Calculated properties

At the transition-state theory on HSE06-D3(BJ)//r2SCAN+rVV10 level, the reaction Si-H* + MgCp2 → Si-Mg(C5H5)* + CpH (ligand exchange on a hydrogen-ended surface) on Si(111), with one H on each top Si atom (1.15 nm² cell) (remark: not checked against measurements) shows a log_10 k(100 °C) for barrier crossing by the adsorbed reactant (k in s⁻¹) of -6.3, a log_10 k(200 °C) for barrier crossing by the adsorbed reactant (k in s⁻¹) of -2.3, a log_10 k(300 °C) for barrier crossing by the adsorbed reactant (k in s⁻¹) of 0.4 and a log_10 k(400 °C) for barrier crossing by the adsorbed reactant (k in s⁻¹) of 2.3. According to ωB97M-V/SMD//B3LYP-D4 with no outer waters, the aqueous conversion of [WO2(O2)(OH)]⁻ (roughly trigonal bipyramidal, singlet, ligand bound by 2 O) to [WO(O2)(OH)3]⁻ (pentagonal pyramidal, singlet, ligand bound by 2 O) (balanced by liquid water; ligand, in any protonation state: peroxide) (remark: not checked against measurements) has a ΔG° at 25 °C of 28.4 kJ/mol. At the r2SCAN+rVV10 level, a single Ru adatom on W(110) with Ge in a quarter of its top layer (remark: this method missed its lab check on metal adatoms; the added element's arrangement is assumed) shows an adsorption energy referenced to the isolated gas-phase atom (negative if bound) of -5.798 eV. According to harmonic transition-state theory on r2SCAN+rVV10//rev-vdW-DF2, the reaction Rh(acac)(CO)2* → Rh(acac)(CO)* + CO* on Rh(111) precovered with 10.2 O per nm² (1.57 nm² cell, acac: acetylacetonate) (remark: the same calculation in rev-vdW-DF2 missed its lab check on clean surfaces' barriers; DFT didn't follow the whole path; the slab's lower magnetic state isn't used; may be too fast, as any rise to the separated fragments isn't counted) has a log10(kf/s⁻¹) at 200 °C of 10.7, a log10(kf/s⁻¹) at 300 °C of 11.0 and a log10(kf/s⁻¹) at 400 °C of 11.3. According to RPBE on rescaled rev-vdW-DF2 geometries, W_Ti in Al₃Ti(110) (Al-terminated, site depth 4.0 Å) (remark: the same calculation in rev-vdW-DF2 missed its lab check on pure metals) has an E_f(W_Ti) with respect to solid W and Ti of 0.68 eV. According to ωB97M-V/C-PCM//B3LYP-D4, the aqueous cleavage of the Si-O bond of Si((CH2)3NH2)(OH)2-OSiH3 (a cluster model of a low-k film or a silane's monolayer) by OH⁻ (3 further explicit waters, etchant at 1 mol/L, associative path) (remark: this method missed its lab check; the change with temperature is unreliable) has a lg(k/s⁻¹) per bond from Eyring theory at 80 °C and c(etchant) = 1 mol/L of 3.8. At the PBEsol level, monoclinic (P21/c) Hf0.5Zr0.5O2 with Be on 3.12% of the cation sites and compensating vacancies on 1.56% of the O sites (clamped to the polar phase's (111) plane at 0% biaxial strain, in its own lowest orientation, one quasi-random Zr16Hf15BeO63 cell) (remark: not checked against measurements; the monoclinic phase is strongly distorted) shows an εr^S (static, mean) of 26.1, a static permittivity normal to the film at fixed strain, with its long axis at about 55° to the film's normal, its twofold axis at about 55° to the film's normal and the normal within its acute angle of 23.3, an orientationally averaged ε∞ of 5.05, a lowest principal clamped static permittivity ε^S of 17.6, an intermediate principal value of the clamped static dielectric tensor of 24.2 and a maximum principal static dielectric constant, strain-clamped of 36.5. At the PBEsol ΔSCF on HSE06 geometries level, a Si atom (bonded to 4 O at 1.58 to 1.74 Å; 2.3 Å from the defect's centre; 2.4 Å into the amorphous SiO2 from the interface) at interstitial H (charge +1; 1.3 Å into the amorphous SiO2 from the interface) in a stack of SiO2 on Si0.75Ge0.25(110) strained to Si (remark: atoms' shifts narrowly missed their lab check; one small model of the interface; the frozen core made Si's shifts 12% too large in test molecules; includes this model's interface dipole) shows a ΔEB(Si 2p) with respect to the mean EB inside the Si₀.₇₅Ge₀.₂₅ without the defect of 4.38 eV, an initial-state term of the Si 2p XPS chemical shift, measured from the mean peak position within the Si₀.₇₅Ge₀.₂₅ layer of the defect-free model of 2.41 eV and a Si 2p CLS, final-state term (zero at the mean line inside defect-free Si₀.₇₅Ge₀.₂₅) of 1.97 eV. According to optB88-vdW//rev-vdW-DF2, an adlayer of Cp on Mo/N-terminated β-Mo2N(001) (1.08 nm² cell) (remark: not checked against measurements) has an E_form per adsorbate (mean, 0.9 nm⁻², reference states CH₄(g), H₂(g)) of 3.91 eV, an E_form per adsorbate (mean, 1.9 nm⁻², reference states CH₄(g), H₂(g)) of 3.90 eV, an E_form per adsorbate (mean, 2.8 nm⁻², reference states CH₄(g), H₂(g)) of 4.10 eV, an E_form per adsorbate (mean, 3.7 nm⁻², reference states CH₄(g), H₂(g)) of 4.28 eV and an E_form per adsorbate (mean, 4.6 nm⁻², reference states CH₄(g), H₂(g)) of 4.81 eV. At the HSE06 level, a single oxygen vacancy with 2 extra H near the amorphous SiO₂/amorphous InGaZnO₄ heterointerface (model 2) (3.2 Å into the amorphous InGaZnO4 from interface 1) (remark: one site in one model; the passivant doesn't stay bonded at the defect; the defect moves or rebonds away from this site; an unsure charge correction; its depth differs with its charge; not checked against measurements) shows a total detachment energy of 2 H to free atoms, Fermi level at the conduction band edge of amorphous InGaZnO₄ of 5.65 eV. At the r2SCAN with a full core hole level, an O atom (neighbours Ga at 1.85 Å (which has 4 O), Zn at 2.03 Å (4 O), In at 2.12 Å (5 O); 3.22 Å from the defect) at an O vacancy (charge 0; the missing O was bonded to 3 In; nearest metals In at 1.3 Å, In at 2.2 Å, In at 3.0 Å, Zn at 3.3 Å and In at 3.3 Å) in amorphous InGaZnO_x (In/Ga/Zn molar ratio 5/1/6) (1 eV broadening, energy scale calibrated to ZnO's measured peak) (remark: not checked against measurements; a learned potential made the glass; includes a lasting rearrangement of the glass) shows a σ_peak (O K-edge absorption, 1st of 4 peaks) of 1.08 Mb, an absolute height of the 2nd of 4 peaks in the oxygen K-edge absorption spectrum of 0.79 Mb, an O K-edge NEXAFS cross section at the 3rd of 4 maxima of 0.64 Mb and a photoabsorption cross-section σ at O K-edge peak 4 of 4 of 0.37 Mb. At the LAK on r2SCAN geometries level, an O atom (bonded to 1 Ga and 2 Zn; 3.55 Å from the defect) at an O vacancy (charge +2; the missing O was bonded to 1 In, 1 Ga and 1 Zn; nearest metals In at 2.1 Å, Zn at 2.2 Å, Ga at 2.4 Å, Zn at 2.9 Å and Zn at 3.0 Å) in amorphous InGaZnO₄ (a-InGaZnO₄) (remark: such values missed their lab check; a learned potential made the glass) shows a ¹⁷O quadrupolar coupling constant C_Q of 4.17 MHz. According to HSE06 on r2SCAN geometries, substitutional Te on the N site at the (112̄0) prismatic stacking fault in GaN in P6₃mc (with a shift of 1/2[1-101], charge +1) (remark: not checked against measurements) has a segregation energy at the site closest to the fault plane (negative = bound) of -0.871 eV. At the r2SCAN+rVV10 level, hydroxylated bixbyite In₂O₃(111) (3.4 bridging OH/nm²) after adsorption of 0.6 HF/nm² (1.78 nm² cell) (remark: from a provisional projection) shows a back-bond strength as mean ICOHP before modification, O–In bonds that stay intact at surface O bonding to 1 added H of -4.27 eV and a post-modification mean ICOHP of surviving back bonds to In at surface O bonded to 1 added H of -2.80 eV. According to rev-vdW-DF2, a parallel InSe homobilayer undergoing a sliding-induced stacking transition from AbbA BccB to AbbA CaaC (at -2% biaxial strain, sites lettered from the bottom, anions in capitals) (remark: the same calculation in r2SCAN+rVV10 missed its lab check; sensitive to the choice of valence shells) has a domain wall width w_shear (FK model) of 3.60 nm. At the r²SCAN level, wurtzite Al₀.₇₅Sc₀.₂₅N containing 8.33 at.% boron relative to total cations ((0001) film at 0% biaxial strain, one quasi-random Al32Sc12B4N48 cell, single domain) (remark: the same calculation in r2SCAN+rVV10 missed its lab check) shows a piezoelectric charge constant d33,f of a clamped film, perpendicular to the film plane of 8.69 pm/V. At the r²SCAN level, S-doped ZnO (P63mc, 2.78% of O sites substituted, 1.2×10²¹ cm⁻³) (periodic array of neutral dopants, at the undoped r2SCAN lattice, no spin-orbit coupling) (remark: not checked against measurements) shows a free carriers per dopant in the host bands of 0.00. At the r²SCAN level, Cl in place of Ru at the Σ = 7 (321) symmetric tilt grain boundary (tilt axis [1̄11]) in CsCl-type RuAl (substituting for Ru 2.7 Å from the boundary plane, one solute atom per 1.00 nm²) (remark: not checked against measurements) shows a solute segregation energy, referenced to a substitutional site in bulk RuAl (negative values favour segregation) of -0.69 eV. According to HSE06 + Boltzmann transport with a constant mean free path, CsHgBr3 in Pm-3m (r2SCAN structure) (remark: the same calculation in r2SCAN missed its lab check; without dispersion, so weakly bound layers or chains may lie too far apart; its Fermi surface is small, so slight doping could change this greatly; the mean Hall coefficient's sign depends on the scattering that is assumed) has an initial slope dρ_H/dB of the ordinary Hall resistivity at 295 K (negative if electron-like) of 150 ×10⁻¹⁰ m³/C. At the HSE06 on r2SCAN geometries level, an O atom (bonded to 2 In and 1 Zn; to 3 In and 1 Zn without the defect; 2.50 Å from the defect) at an O vacancy (charge +2; the missing O was bonded to 2 In and 1 Ga; nearest metals In at 2.3 Å, In at 2.4 Å, Ga at 2.6 Å, Zn at 3.4 Å and Ga at 3.5 Å) in amorphous InGaZnO_x (In/Ga/Zn molar ratio 3/1/2) (remark: such values missed their lab check; a learned potential made the glass) shows a ¹⁷O quadrupolar coupling constant C_Q of 5.29 MHz. According to r²SCAN, the Cᵢ–P(C) center in 4H-SiC (4H polytype, charge +1, C1 symmetry) has a C–C bond length at the defect of 1.481 Å and a net μ_spin of 0 μ_B. At the rev-vdW-DF2 level, dissociation of adsorbed SiH₂N(CH₃)₂ into SiHN(CH₃)₂* and H* on Si-terminated TaSi₂(101̄2) shows a stretched Si-H bond length in the TS geometry (bond breaking) of 2.18 Å, a magnitude of the imaginary vibrational wavenumber at the saddle point, slab kept rigid of 693 1/cm, a net adsorbate charge at the transition state from Bader analysis of -0.78 e and a zero-point energy contribution to the forward activation barrier of -0.10 eV. At the ωB97X-D3(BJ) level, the transition state of the gas-phase ligand exchange Ir(acac)(cod) + Si2H6 → IrH(cod) + CH3C(O)CHC(CH3)OSiH2SiH3 (singlet path, step 1 of 2; acac: acetylacetonate, cod: 1,5-cyclooctadiene) shows a scissile Ir–O bond distance of 2.07 Å, an Ir-O Mayer bond order (bond broken by the reaction) of 0.73, a scissile Si–H bond distance of 1.52 Å, a Si-H Mayer bond order (bond broken by the reaction) of 0.78, an iridium–hydrogen distance for the bond that the reaction forms of 1.97 Å and an Ir–H Mayer BO (bond made in the reaction) of 0.17. According to PBE0-D3(BJ)//ωB97X-D3(BJ), dissociative ionization of gas-phase RuCl₃Br by electron impact to give RuCl₂Br⁺ + Cl + 2e⁻ (remark: not checked against measurements; a ground state's spin is unsure) has a thermochemical threshold at 0 K of 11.78 eV. According to r2SCAN+rVV10, a surface Zr atom (bonded to 6 O, and to O of the adsorbate; 1.3 Å below the adsorbate-free surface's top heavy atom) beside reacted H2O2 (split into HO2 (on Zr) and H (on O)) on hydroxylated (1̄11) face of monoclinic-phase ZrO₂ bearing 4.5 bridging OH groups per square nanometer (coverage 0.75 per nm²) (remark: other products may be lower) has a shortest Zr–O bond length of 2.03 Å, a longest Zr–O bond length of 2.35 Å and an interatomic distance of the Zr-O bond (substrate to adsorbate) of 2.45 Å. According to r2SCAN ΔSCF on r2SCAN+rVV10 geometries, a C atom (in C6H5S; bonded to H and 2 C, and to Mo of the surface; C-C 1.43 to 1.44 Å, C-surface Mo 2.55 Å; one of 2 alike) of reacted PhSH (split into C6H5S (on Mo) and H (on Mo)) on bare Mo(110) slab (coverage 0.89 per nm²) (remark: not checked against measurements; other products may be lower) has a core-level C 1s binding-energy shift (relative to C bonded to H and 2 C in gaseous PhSH, 1.39 and 1.40 Å from its heavy neighbours, after adding the adsorbate-free surface's work function) of -0.97 eV, an initial-state part of the C 1s shift (relative to C bonded to H and 2 C in gaseous PhSH, 1.39 and 1.40 Å from its heavy neighbours, after adding the adsorbate-free surface's work function) of 1.77 eV and a final-state (screening) part of the C 1s shift (relative to C bonded to H and 2 C in gaseous PhSH, 1.39 and 1.40 Å from its heavy neighbours, after adding the adsorbate-free surface's work function) of -2.74 eV. At the HSE06 level, a Si DB backed by three Si atoms near the Si(001)/HfO₂ interface (0.7 Å into the Si from interface 2, the lower (001) face of Si against HfO2, total charge 0, reaction: Si-H → bare Si + H in a nearby bond) (remark: one path at one site in one model; the atom ends bonded to another, not bare; the products have a lower arrangement; this method missed its lab check) shows an Ea,rev of 0.54 eV and a ΔE_rxn of 1.35 eV. According to r2SCAN+rVV10, the reaction O-H* + Hf(NMe2)4 → O-Hf(NMe2)3* + HNMe2 (Hf(NMe2)4 = tetrakis(dimethylamido)hafnium) at a full inhibitor layer of 1,3-diisopropylimidazol-2-ylidene (bound by IiPr + H* → C9H17N2*; 0.7 per nm²) on a-SiO₂ (4.1 OH/nm²) (1.45 nm² cell) (remark: not checked against measurements; from a constrained structure, not a true saddle; one patch of a glass that a learned potential made; the slab has a lower form) has an ETS relative to the separated reactants of -1.12 eV and a reaction barrier from the adsorbed state of 0.39 eV. According to PBEsol ΔSCF on r2SCAN+rVV10 geometries, a C atom (bonded to 3 H and Al; one of 3 alike) of intact adsorbed AlMe3 on hydroxylated MgO(111) surface with 13.1 bridging OH groups per nm² (coverage 1.09 per nm²) (remark: its lab check passed, but had no case like this) has a C 1s binding energy (referenced to the vacuum level of the adsorbate-free surface, calibrated to one measured line) of 286.48 eV. According to r2SCAN+rVV10, wurtzite AlN containing 4.17 at.% boron relative to total cations ((0001) film at -1% biaxial strain, one quasi-random Al46B2N48 cell, uniform polarization reversal through the layered hexagonal structure) (remark: not checked against measurements) has a ferroelectric switching barrier of 498.8 meV per formula unit and an energy of the switched state relative to the initial state, with the dopant sites unchanged of 0.0 meV per formula unit. According to r2SCAN+rVV10//rev-vdW-DF2, the reaction Cu(hfac)2* → Cu(CF3C(O)CC(CF3)O)(hfac)* + H* on Cu(111) (hfac: hexafluoroacetylacetonate) (remark: this method puts whole depositions too far uphill) has a ΔrE for separately adsorbed species of 0.08 eV. According to rev-vdW-DF2 on r2SCAN+rVV10 geometries, the reaction P-O + H2 → P-H + H-O of one molecule with one P-O bond in phosphosilicate glass with one P to eight Si (modelled as Si32P4O74) (at one 1.58 Å bond picked for a low product, with the attacked P bonded to 4 O, and the leaving O to 1 P and 1 Si at an angle of 147° to the bond) (remark: barely checked against measurements; the glass is a bond-switching model; probably about 0.2 eV too low, to judge by coupled cluster on molecules; the highest of 2 saddles; the H passes by way of another atom; a higher saddle may lie on the way) has a transition-state energy relative to the gas-phase molecule and pristine glass of 2.07 eV and a barrier height from the molecule's lowest-energy configuration adjacent to the bond of 2.06 eV.